DFT results

monoclinic Cd3Hg2Se2Te3 [Cm, No. 8], (0 1 0)-oriented surface, d_slab = 9.0 Å by HSE06 => electron affinity 4.06 eV
monoclinic Ga3AlBAs5 [Cm, No. 8], (0 1 0)-oriented surface, d_slab = 5.8 Å by PBEsol+D3(BJ) => electron affinity 4.92 eV